Compound; Space group; Method; Remark; E_mix (ref. MoOCl4 and MoOI4, both I4) [meV atom⁻¹]
MoOI2Cl2; P1; revTPSS; doubtful: it includes the strain energy of another functional's geometry; -1.413
Mo2O2I7Cl; P1; r²SCAN+rVV10; doubtful: the cell and its end members may not have kept one structure; 5.300